Computed values

Within r2SCAN, tetragonal Cs4RhO5 (space group I4, no. 79) is found to have an elastic shear modulus of 12.7 GPa, a Young's modulus of 32.8 GPa, a Poisson coefficient of 0.30, a density of 5.17 g/cc, an incompressibility K of 26.8 GPa and an A^U of 0.78. Within r2SCAN+U, HoCrO3 (space group Pnma) is found to have an elastic shear modulus of 108 GPa, a Young's modulus of 277 GPa, a Poisson coefficient of 0.28, a density of 8.13 g/cc, an incompressibility K of 212 GPa and an A^U of 0.13. Within r2SCAN, Zn(NO3)2 (space group Pa-3) is found to have an elastic shear modulus of 13.5 GPa, a Young's modulus of 37.2 GPa, a Poisson coefficient of 0.38, a density of 3.00 g/cc, an incompressibility K of 49.6 GPa and an A^U of 2.3. Within r2SCAN, NiPd3Ge4 (space group Pm) is found to have an elastic shear modulus of 55.2 GPa, a Young's modulus of 146 GPa, a Poisson coefficient of 0.33, a density of 8.98 g/cc, an incompressibility K of 139 GPa and an A^U of 1.2. Within r2SCAN, orthorhombic SrAlP (space group Pnma, no. 62) is found to have an elastic shear modulus of 38.9 GPa, a Young's modulus of 94.6 GPa, a Poisson coefficient of 0.22, a density of 3.27 g/cc, an incompressibility K of 55.6 GPa and an A^U of 0.07. Within r2SCAN, hexagonal Ti4AuZnN2 (space group P-6m2, no. 187) is found to have an elastic shear modulus of 94.5 GPa, a Young's modulus of 239 GPa, a Poisson coefficient of 0.26, a density of 7.59 g/cc, an incompressibility K of 169 GPa and an A^U of 0.21. monoclinic Ca2Pt2ZnSn3 (space group Cm, no. 8) was studied in r2SCAN, where its elastic shear modulus equals 37.2 GPa, its Young's modulus equals 95.4 GPa, its Poisson coefficient equals 0.28, its density equals 8.51 g/cc, its incompressibility K equals 70.2 GPa and its A^U equals 1.0. Within r2SCAN+rVV10, orthorhombic ordered BaSe0.5S0.5 (space group Pmmn, no. 59) is found to have an elastic shear modulus of 25.0 GPa, a Young's modulus of 62.9 GPa, a Poisson coefficient of 0.26, a density of 4.66 g/cc, an incompressibility K of 43.5 GPa and an A^U of 1.0. Within r2SCAN+U, triclinic Bi3V16O32 (space group P1, no. 1) is found to have an elastic shear modulus of 64.5 GPa, a Young's modulus of 169 GPa, a Poisson coefficient of 0.31, a density of 5.57 g/cc, an incompressibility K of 150 GPa and an A^U of 1.2. tetragonal Sr4RhAu (space group P4/mmm, no. 123) was studied in r2SCAN, where its elastic shear modulus equals 11.4 GPa, its Young's modulus equals 30.6 GPa, its Poisson coefficient equals 0.34, its density equals 5.24 g/cc, its incompressibility K equals 31.2 GPa and its A^U equals 5.6. Within r2SCAN+rVV10, monoclinic Bi2AlTe2BrCl4 (space group C2/c, no. 15) is found to have an elastic shear modulus of 11.9 GPa, a Young's modulus of 30.2 GPa, a Poisson coefficient of 0.27, a density of 5.13 g/cc, an incompressibility K of 21.8 GPa and an A^U of 1.4. La6MgTe8 (space group Fm-3m) was studied in r2SCAN+rVV10, where its elastic shear modulus equals 25.3 GPa, its Young's modulus equals 65.3 GPa, its Poisson coefficient equals 0.29, its density equals 5.89 g/cc, its incompressibility K equals 52.3 GPa and its A^U equals 3.0. Within r2SCAN, orthorhombic Sc2Ag (space group Pnma, no. 62) is found to have an elastic shear modulus of 28.6 GPa, a Young's modulus of 76.2 GPa, a Poisson coefficient of 0.33, a density of 5.04 g/cc, an incompressibility K of 73.9 GPa and an A^U of 0.94. Within r2SCAN, orthorhombic CaYPtCu (space group Amm2, no. 38) is found to have an elastic shear modulus of 27.4 GPa, a Young's modulus of 72.6 GPa, a Poisson coefficient of 0.32, a density of 7.17 g/cc, an incompressibility K of 67.8 GPa and an A^U of 0.27. B20 RhSn was studied in r2SCAN, where its elastic shear modulus equals 62.6 GPa, its Young's modulus equals 166 GPa, its Poisson coefficient equals 0.33, its density equals 10.8 g/cc, its incompressibility K equals 160 GPa and its A^U equals 0.01. Within r2SCAN, tetragonal CaLaRh4Ge4 (space group P4/mmm, no. 123) is found to have an elastic shear modulus of 65.1 GPa, a Young's modulus of 165 GPa, a Poisson coefficient of 0.27, a density of 8.01 g/cc, an incompressibility K of 119 GPa and an A^U of 0.27. trigonal SrSbAsO6 (space group P312, no. 149) was studied in r2SCAN, where its elastic shear modulus equals 56.1 GPa, its Young's modulus equals 144 GPa, its Poisson coefficient equals 0.29, its density equals 5.19 g/cc, its incompressibility K equals 102 GPa and its A^U equals 1.2. SrNiGa3 (space group I4mm) was studied in r2SCAN, where its elastic shear modulus equals 37.1 GPa, its Young's modulus equals 94.9 GPa, its Poisson coefficient equals 0.28, its density equals 6.17 g/cc, its incompressibility K equals 71.2 GPa and its A^U equals 0.39. BaIr2In5 (space group Immm) was studied in r2SCAN, where its elastic shear modulus equals 28.5 GPa, its Young's modulus equals 74.2 GPa, its Poisson coefficient equals 0.30, its density equals 9.33 g/cc, its incompressibility K equals 58.9 GPa and its A^U equals 0.54. monoclinic Y6Rh2AuTe3 (space group C2/m, no. 12) was studied in r2SCAN+rVV10, where its elastic shear modulus equals 30.5 GPa, its Young's modulus equals 79.8 GPa, its Poisson coefficient equals 0.31, its density equals 6.84 g/cc, its incompressibility K equals 68.4 GPa and its A^U equals 1.2. monoclinic Co7Sb2O12 (space group C2, no. 5) was studied in r2SCAN+U, where its elastic shear modulus equals 58.2 GPa, its Young's modulus equals 155 GPa, its Poisson coefficient equals 0.34, its density equals 5.89 g/cc, its incompressibility K equals 158 GPa and its A^U equals 0.62. Within r2SCAN, trigonal Rh2PtZn3 (space group P-3m1, no. 164) is found to have an elastic shear modulus of 82.6 GPa, a Young's modulus of 218 GPa, a Poisson coefficient of 0.32, a density of 12.2 g/cc, an incompressibility K of 199 GPa and an A^U of 0.66. Within r2SCAN, orthorhombic LaRu2CP (space group Cmcm, no. 63) is found to have an elastic shear modulus of 78.8 GPa, a Young's modulus of 207 GPa, a Poisson coefficient of 0.31, a density of 8.16 g/cc, an incompressibility K of 180 GPa and an A^U of 0.36. Cu2ZrTe2S (space group C2/m) was studied in r2SCAN, where its elastic shear modulus equals 21.0 GPa, its Young's modulus equals 53.6 GPa, its Poisson coefficient equals 0.28, its density equals 5.80 g/cc, its incompressibility K equals 38.0 GPa and its A^U equals 0.52. cubic YNi4Zn (space group F-43m, no. 216) was studied in r2SCAN, where its elastic shear modulus equals 57.1 GPa, its Young's modulus equals 152 GPa, its Poisson coefficient equals 0.33, its density equals 8.05 g/cc, its incompressibility K equals 151 GPa and its A^U equals 0.07. Within r2SCAN+rVV10, Ba4P2Se (space group I41/amd) is found to have an elastic shear modulus of 7.6 GPa, a Young's modulus of 20.7 GPa, a Poisson coefficient of 0.35, a density of 4.24 g/cc, an incompressibility K of 20.1 GPa and an A^U of 4.1. TaPd8Al2 (space group Immm) was studied in r2SCAN, where its elastic shear modulus equals 69.9 GPa, its Young's modulus equals 186 GPa, its Poisson coefficient equals 0.33, its density equals 10.8 g/cc, its incompressibility K equals 180 GPa and its A^U equals 0.30. TaNiPt2 (space group I4/mmm) was studied in r2SCAN, where its elastic shear modulus equals 120 GPa, its Young's modulus equals 314 GPa, its Poisson coefficient equals 0.31, its density equals 18.1 g/cc, its incompressibility K equals 276 GPa and its A^U equals 0.63. Within r2SCAN, cubic Mo6PtGa (space group Pm-3, no. 200) is found to have an elastic shear modulus of 124 GPa, a Young's modulus of 321 GPa, a Poisson coefficient of 0.30, a density of 11.4 g/cc, an incompressibility K of 264 GPa and an A^U of 0.45. hexagonal ordered W0.75Mo0.25Se2 (space group P-6m2, no. 187) was studied in r2SCAN+rVV10, where its elastic shear modulus equals 37.2 GPa, its Young's modulus equals 90.0 GPa, its Poisson coefficient equals 0.21, its density equals 8.57 g/cc, its incompressibility K equals 39.0 GPa and its A^U equals 4.4. tetragonal ScInGa2 (space group P4/mmm, no. 123) was studied in r2SCAN, where its elastic shear modulus equals 32.9 GPa, its Young's modulus equals 86.3 GPa, its Poisson coefficient equals 0.31, its density equals 6.57 g/cc, its incompressibility K equals 75.7 GPa and its A^U equals 0.24. monoclinic PdCu2Au2Zn2 (space group C2/m, no. 12) was studied in r2SCAN, where its elastic shear modulus equals 31.7 GPa, its Young's modulus equals 88.6 GPa, its Poisson coefficient equals 0.40, its density equals 12.5 g/cc, its incompressibility K equals 146 GPa and its A^U equals 2.0.